Relaxed structures from a DFT study of COOH adsorbed on Rh(100)

They can include metastable forms and reference structures, such as a clean host or a free molecule. Learned potentials proposed many of the starting structures, and made any amorphous part.

A slab (CHO2Rh80), relaxed in rev-vdW-DF2 with the first 48 atoms held:
84
Lattice="10.7803 0 0 0 10.7803 0 0 0 22.5" pbc="T T F"
Rh 0 0 6
Rh 2.695 0 6
Rh 5.39 0 6
Rh 8.085 0 6
Rh 0 2.695 6
Rh 2.695 2.695 6
Rh 5.39 2.695 6
Rh 8.085 2.695 6
Rh 0 5.39 6
Rh 2.695 5.39 6
Rh 5.39 5.39 6
Rh 8.085 5.39 6
Rh 0 8.085 6
Rh 2.695 8.085 6
Rh 5.39 8.085 6
Rh 8.085 8.085 6
Rh 1.347 1.347 7.906
Rh 4.043 1.347 7.906
Rh 6.738 1.347 7.906
Rh 9.433 1.347 7.906
Rh 1.347 4.043 7.906
Rh 4.043 4.043 7.906
Rh 6.738 4.043 7.906
Rh 9.433 4.043 7.906
Rh 1.347 6.738 7.906
Rh 4.043 6.738 7.906
Rh 6.738 6.738 7.906
Rh 9.433 6.738 7.906
Rh 1.347 9.433 7.906
Rh 4.043 9.433 7.906
Rh 6.738 9.433 7.906
Rh 9.433 9.433 7.906
Rh 0 0 9.811
Rh 2.695 0 9.811
Rh 5.39 0 9.811
Rh 8.085 0 9.811
Rh 0 2.695 9.811
Rh 2.695 2.695 9.811
Rh 5.39 2.695 9.811
Rh 8.085 2.695 9.811
Rh 0 5.39 9.811
Rh 2.695 5.39 9.811
Rh 5.39 5.39 9.811
Rh 8.085 5.39 9.811
Rh 0 8.085 9.811
Rh 2.695 8.085 9.811
Rh 5.39 8.085 9.811
Rh 8.085 8.085 9.811
Rh 9.433 1.347 11.731
Rh 4.043 1.362 11.733
Rh 1.346 4.04 11.729
Rh 6.739 4.04 11.729
Rh 9.433 4.042 11.729
Rh 4.043 4.052 11.73
Rh 1.338 6.73 11.721
Rh 4.043 6.742 11.734
Rh 6.747 6.73 11.721
Rh 9.433 6.739 11.737
Rh 1.344 9.427 11.729
Rh 4.043 9.445 11.728
Rh 6.742 9.427 11.729
Rh 9.433 9.429 11.736
Rh 1.365 1.331 11.753
Rh 6.72 1.331 11.753
Rh 2.652 0.026 13.613
Rh 5.434 0.026 13.613
Rh -0.001 2.697 13.556
Rh 2.691 2.721 13.554
Rh 5.394 2.721 13.554
Rh 8.086 2.697 13.556
Rh 0.004 5.391 13.554
Rh 2.69 5.395 13.553
Rh 5.395 5.395 13.553
Rh 8.082 5.391 13.554
Rh 0.004 8.077 13.556
Rh 2.711 8.1 13.614
Rh 5.375 8.1 13.614
Rh 8.082 8.077 13.556
Rh 8.098 10.779 13.553
Rh 10.768 10.779 13.553
C 4.043 8.842 15.044
O 4.043 10.173 15.137
H 4.045 7.3 16.141
O 4.044 8.271 16.272

A slab (CHO2Rh80), relaxed in rev-vdW-DF2 with the first 48 atoms held:
84
Lattice="10.7803 0 0 0 10.7803 0 0 0 22.5" pbc="T T F"
Rh 0 0 6
Rh 2.695 0 6
Rh 5.39 0 6
Rh 8.085 0 6
Rh 0 2.695 6
Rh 2.695 2.695 6
Rh 5.39 2.695 6
Rh 8.085 2.695 6
Rh 0 5.39 6
Rh 2.695 5.39 6
Rh 5.39 5.39 6
Rh 8.085 5.39 6
Rh 0 8.085 6
Rh 2.695 8.085 6
Rh 5.39 8.085 6
Rh 8.085 8.085 6
Rh 1.347 1.347 7.906
Rh 4.043 1.347 7.906
Rh 6.738 1.347 7.906
Rh 9.433 1.347 7.906
Rh 1.347 4.043 7.906
Rh 4.043 4.043 7.906
Rh 6.738 4.043 7.906
Rh 9.433 4.043 7.906
Rh 1.347 6.738 7.906
Rh 4.043 6.738 7.906
Rh 6.738 6.738 7.906
Rh 9.433 6.738 7.906
Rh 1.347 9.433 7.906
Rh 4.043 9.433 7.906
Rh 6.738 9.433 7.906
Rh 9.433 9.433 7.906
Rh 0 0 9.811
Rh 2.695 0 9.811
Rh 5.39 0 9.811
Rh 8.085 0 9.811
Rh 0 2.695 9.811
Rh 2.695 2.695 9.811
Rh 5.39 2.695 9.811
Rh 8.085 2.695 9.811
Rh 0 5.39 9.811
Rh 2.695 5.39 9.811
Rh 5.39 5.39 9.811
Rh 8.085 5.39 9.811
Rh 0 8.085 9.811
Rh 2.695 8.085 9.811
Rh 5.39 8.085 9.811
Rh 8.085 8.085 9.811
Rh 1.345 1.348 11.727
Rh 4.045 1.348 11.727
Rh 6.736 1.348 11.733
Rh 9.434 1.348 11.733
Rh 1.343 4.045 11.743
Rh 4.047 4.045 11.743
Rh 6.738 4.042 11.732
Rh 9.433 4.043 11.732
Rh 1.361 6.726 11.75
Rh 6.733 6.742 11.727
Rh 9.437 6.742 11.727
Rh 1.348 9.433 11.732
Rh 4.042 9.433 11.732
Rh 6.738 9.436 11.73
Rh 9.432 9.436 11.73
Rh 4.029 6.726 11.75
Rh 0.002 0 13.555
Rh 2.695 0.014 13.55
Rh 5.388 0 13.555
Rh 8.085 0.002 13.556
Rh 2.695 2.688 13.641
Rh 5.396 2.691 13.554
Rh 8.085 2.696 13.555
Rh 10.773 2.691 13.553
Rh 2.696 5.436 13.648
Rh 5.409 5.397 13.551
Rh 8.085 5.392 13.551
Rh 10.761 5.397 13.55
Rh 2.695 8.111 13.558
Rh 5.392 8.091 13.555
Rh 8.085 8.084 13.554
Rh 10.779 8.091 13.555
C 2.681 3.425 15.461
O 2.685 4.668 15.636
H 2.668 1.728 16.267
O 2.669 2.664 16.561

A slab (CHO2Rh80), relaxed in rev-vdW-DF2 with the first 48 atoms held:
84
Lattice="10.7803 0 0 0 10.7803 0 0 0 22.5" pbc="T T F"
Rh 0 0 6
Rh 2.695 0 6
Rh 5.39 0 6
Rh 8.085 0 6
Rh 0 2.695 6
Rh 2.695 2.695 6
Rh 5.39 2.695 6
Rh 8.085 2.695 6
Rh 0 5.39 6
Rh 2.695 5.39 6
Rh 5.39 5.39 6
Rh 8.085 5.39 6
Rh 0 8.085 6
Rh 2.695 8.085 6
Rh 5.39 8.085 6
Rh 8.085 8.085 6
Rh 1.347 1.347 7.906
Rh 4.043 1.347 7.906
Rh 6.738 1.347 7.906
Rh 9.433 1.347 7.906
Rh 1.347 4.043 7.906
Rh 4.043 4.043 7.906
Rh 6.738 4.043 7.906
Rh 9.433 4.043 7.906
Rh 1.347 6.738 7.906
Rh 4.043 6.738 7.906
Rh 6.738 6.738 7.906
Rh 9.433 6.738 7.906
Rh 1.347 9.433 7.906
Rh 4.043 9.433 7.906
Rh 6.738 9.433 7.906
Rh 9.433 9.433 7.906
Rh 0 0 9.811
Rh 2.695 0 9.811
Rh 5.39 0 9.811
Rh 8.085 0 9.811
Rh 0 2.695 9.811
Rh 2.695 2.695 9.811
Rh 5.39 2.695 9.811
Rh 8.085 2.695 9.811
Rh 0 5.39 9.811
Rh 2.695 5.39 9.811
Rh 5.39 5.39 9.811
Rh 8.085 5.39 9.811
Rh 0 8.085 9.811
Rh 2.695 8.085 9.811
Rh 5.39 8.085 9.811
Rh 8.085 8.085 9.811
Rh 4.043 1.335 11.728
Rh 1.344 1.353 11.729
Rh 6.742 1.353 11.729
Rh 9.433 1.352 11.736
Rh 1.339 4.05 11.721
Rh 4.043 4.038 11.734
Rh 6.747 4.05 11.721
Rh 9.433 4.041 11.737
Rh 1.346 6.74 11.729
Rh 4.043 6.729 11.73
Rh 6.739 6.74 11.729
Rh 9.433 6.738 11.728
Rh 4.043 9.418 11.733
Rh 9.433 9.433 11.731
Rh 1.365 9.449 11.753
Rh 6.72 9.449 11.753
Rh 8.098 0.002 13.553
Rh 10.768 0.002 13.553
Rh 0.003 2.703 13.556
Rh 2.711 2.68 13.614
Rh 5.375 2.68 13.614
Rh 8.082 2.703 13.556
Rh 0.004 5.389 13.554
Rh 2.69 5.385 13.553
Rh 5.395 5.385 13.553
Rh 8.082 5.389 13.554
Rh -0.001 8.083 13.556
Rh 2.691 8.059 13.554
Rh 5.394 8.059 13.554
Rh 8.086 8.083 13.556
Rh 2.652 10.754 13.613
Rh 5.434 10.754 13.613
C 4.042 1.937 15.043
O 4.043 0.606 15.137
H 4.041 3.48 16.14
O 4.041 2.509 16.272

A slab (CHO2Rh80), relaxed in rev-vdW-DF2 with the first 48 atoms held:
84
Lattice="10.7803 0 0 0 10.7803 0 0 0 22.5" pbc="T T F"
Rh 0 0 6
Rh 2.695 0 6
Rh 5.39 0 6
Rh 8.085 0 6
Rh 0 2.695 6
Rh 2.695 2.695 6
Rh 5.39 2.695 6
Rh 8.085 2.695 6
Rh 0 5.39 6
Rh 2.695 5.39 6
Rh 5.39 5.39 6
Rh 8.085 5.39 6
Rh 0 8.085 6
Rh 2.695 8.085 6
Rh 5.39 8.085 6
Rh 8.085 8.085 6
Rh 1.347 1.347 7.906
Rh 4.043 1.347 7.906
Rh 6.738 1.347 7.906
Rh 9.433 1.347 7.906
Rh 1.347 4.043 7.906
Rh 4.043 4.043 7.906
Rh 6.738 4.043 7.906
Rh 9.433 4.043 7.906
Rh 1.347 6.738 7.906
Rh 4.043 6.738 7.906
Rh 6.738 6.738 7.906
Rh 9.433 6.738 7.906
Rh 1.347 9.433 7.906
Rh 4.043 9.433 7.906
Rh 6.738 9.433 7.906
Rh 9.433 9.433 7.906
Rh 0 0 9.811
Rh 2.695 0 9.811
Rh 5.39 0 9.811
Rh 8.085 0 9.811
Rh 0 2.695 9.811
Rh 2.695 2.695 9.811
Rh 5.39 2.695 9.811
Rh 8.085 2.695 9.811
Rh 0 5.39 9.811
Rh 2.695 5.39 9.811
Rh 5.39 5.39 9.811
Rh 8.085 5.39 9.811
Rh 0 8.085 9.811
Rh 2.695 8.085 9.811
Rh 5.39 8.085 9.811
Rh 8.085 8.085 9.811
Rh 1.362 1.347 11.733
Rh 4.052 1.347 11.73
Rh 6.742 1.347 11.734
Rh 9.445 1.347 11.728
Rh 4.04 4.044 11.729
Rh 9.427 4.047 11.729
Rh 6.73 4.052 11.721
Rh 1.347 6.738 11.731
Rh 4.042 6.738 11.728
Rh 6.739 6.738 11.737
Rh 9.429 6.738 11.736
Rh 4.04 9.431 11.729
Rh 6.73 9.424 11.721
Rh 9.427 9.429 11.729
Rh 1.331 4.025 11.753
Rh 1.331 9.45 11.753
Rh 8.1 0.016 13.614
Rh 0.026 2.738 13.612
Rh 2.721 2.699 13.554
Rh 5.395 2.7 13.553
Rh 8.1 2.679 13.613
Rh 2.697 5.391 13.556
Rh 5.391 5.386 13.554
Rh 8.077 5.387 13.556
Rh 10.779 5.403 13.553
Rh 2.697 8.085 13.556
Rh 5.391 8.089 13.554
Rh 8.077 8.088 13.556
Rh 10.779 8.073 13.553
Rh 0.026 10.737 13.612
Rh 2.721 10.776 13.554
Rh 5.395 10.775 13.553
C 8.842 1.348 15.044
O 10.173 1.347 15.138
H 7.3 1.346 16.14
O 8.271 1.347 16.272
